Computed values

compound & system & functional & remark & result \\
\hline
reaction Ru(C6H6)(chd)* → Ru(cyclo[CCHCHCHCHCH])(chd)* + H* on Ru(10-11) & chd: 1,3-cyclohexadiene & r²SCAN+rVV10//rev-vdW-DF2 & the same calculation in rev-vdW-DF2 missed its lab check & activation barrier from the adsorbed reactant 0.55 eV; energy of the transition state relative to the gas-phase reactant -1.80 eV \\
splitting of Al(CH3)3Br* into co-products Al(CH3)2Br* and CH3* on the (321) face of molybdenum & - & rev-vdW-DF2 & this method missed its lab check; the saddle is mainly another motion than the bond's breaking & activation barrier from the adsorbed reactant 0.19 eV \\
H loss from C6H6* to give H* and cyclic CCHCHCHCHCH* on Rh(211) & - & rev-vdW-DF2 & this method missed its lab check & activation barrier from the adsorbed reactant 0.89 eV; energy of the transition state relative to the gas-phase reactant -1.66 eV \\
reaction Al(N(CH3)2)I* → Al(N(CH3)2)* + I* on Al-terminated θ-CuAl2(001) & - & rev-vdW-DF2 & this method missed its lab check; the surface itself rearranges & activation barrier from the adsorbed reactant 0.57 eV \\